First-principles data

Q: What does DFT-r2SCAN give for MgCdZn2Se4 (P3m1, No. 156)?
A: The calculated largest eigenvalue gap in the neighborhood of the Fermi level is 1.632 eV and the calculated energy separation between the highest filled and lowest empty states is 1.632 eV.

Experiment gives undoped ZnSiAs2 (chalcopyrite, I-42d) a band gap of 1.7 eV (298 K).
Task: estimate the DFT-r2SCAN result for a Mn_{Zn} center in chalcopyrite ZnSiAs2 (I-42d, No. 122) (1 of 10 replaced).
Answer: calculated largest eigenvalue gap in the neighborhood of the Fermi level 1.234 eV and calculated energy separation between the highest filled and lowest empty states 1.234 eV

Task: estimate the GAM result for a Sb_{Te} center (site 3 of 3) in Pb4SeTe3 (R-3m, No. 166) (doped with 5.56% antimony).
Answer: calculated largest eigenvalue gap in the neighborhood of the Fermi level 0.524 eV and calculated energy separation between the highest filled and lowest empty states 0.000 eV

Q: What does HISS give for Mg3CdZn3O7 (Cm, No. 8)?
A: The calculated largest eigenvalue gap in the neighborhood of the Fermi level is 3.731 eV and the calculated energy separation between the highest filled and lowest empty states is 3.731 eV.

Task: estimate the DFT-HSE06 result for a Ge_{As} center in Ca3AsClBr2 (P4/mmm, No. 123) (1 of 4 replaced) (remark: doubtful).
Answer: calculated largest eigenvalue gap in the neighborhood of the Fermi level 1.311 eV and calculated energy separation between the highest filled and lowest empty states 0.417 eV

Q: What does LC-ωPBE give for MgZnSe2 (P1, No. 1)?
A: The calculated largest eigenvalue gap in the neighborhood of the Fermi level is 7.620 eV and the calculated energy separation between the highest filled and lowest empty states is 7.620 eV.

Task: estimate the DD-r2SCANH result for a neutral V_{Al} center (site 1 of 2) in InAl3N4 (Amm2, No. 38) (32-atom simulation cell) (remark: doubtful: the moment doesn't fit the electron count, so bands are partly filled on this k-mesh).
Answer: calculated largest eigenvalue gap in the neighborhood of the Fermi level 1.073 eV, calculated energy separation between the highest filled and lowest empty states 0.000 eV, net magnetic moment of the simulation cell (spin only) 2 μ_B and highest spin magnetic moment among all atomic sites 0.659 μ_B

Q: What does DFT-HSE06 give for PdSe2O5 (C2/c, No. 15)?
A: The calculated largest eigenvalue gap in the neighborhood of the Fermi level is 2.853 eV and the calculated energy separation between the highest filled and lowest empty states is 2.853 eV.

Q: What does r2SCAN+rVV10 give for P substituting for O (next to 2 Bi) in Bi6MoO12 (R-3) (1 in 24) (remark: doubtful: the cells may differ in a second way, such as a distortion that only some of them made, so their differences needn't come from the stated change)?
A: The calculated largest eigenvalue gap in the neighborhood of the Fermi level is 1.205 eV and the calculated energy separation between the highest filled and lowest empty states is 1.000 eV.

Task: estimate the DFT-HSE06 result for a neutral V_{Ga} center (site 5 of 7) in InGa7P2As6 (P1, No. 1) (32-atom simulation cell).
Answer: calculated largest eigenvalue gap in the neighborhood of the Fermi level 1.062 eV and calculated energy separation between the highest filled and lowest empty states 0.000 eV

Task: estimate the DFT (LDA) result for a neutral Al_{Ge} center (site 1 of 2) in Al2Ge2O7 (P21/m, No. 11) (44-atom simulation cell).
Answer: calculated largest eigenvalue gap in the neighborhood of the Fermi level 2.674 eV and calculated energy separation between the highest filled and lowest empty states 0.408 eV

Q: What does DD-r2SCANH give for a neutral V_{F} center (next to 1 Li) in Li2CaHfF8 (I-4, No. 82) (24-atom simulation cell)?
A: The calculated largest eigenvalue gap in the neighborhood of the Fermi level is 7.584 eV, the calculated energy separation between the highest filled and lowest empty states is 4.100 eV, the net magnetic moment of the simulation cell (spin only) is 1 μ_B and the highest spin magnetic moment among all atomic sites is 0.161 μ_B.

Q: What does DFT-HSE06 give for InGaAl3P5 (Cm)?
A: The calculated largest eigenvalue gap in the neighborhood of the Fermi level is 1.837 eV and the calculated energy separation between the highest filled and lowest empty states is 1.837 eV.

Task: estimate the r2SCAN50 result for Ag2CoAlF7 (Imma).
Answer: calculated largest eigenvalue gap in the neighborhood of the Fermi level 7.488 eV, calculated energy separation between the highest filled and lowest empty states 7.488 eV and highest spin magnetic moment among all atomic sites 2.790 μ_B

Task: estimate the sX-LDA result for GeAs2Te4 (R-3m, No. 166).
Answer: calculated largest eigenvalue gap in the neighborhood of the Fermi level 0.443 eV and calculated energy separation between the highest filled and lowest empty states 0.443 eV

Q: What does DFT-r2SCAN give for an O_{N} center (site 1 of 4) in GaAl4BN6 (P3, No. 143) (1 of 18 replaced)?
A: The calculated largest eigenvalue gap in the neighborhood of the Fermi level is 3.443 eV and the calculated energy separation between the highest filled and lowest empty states is 0.578 eV.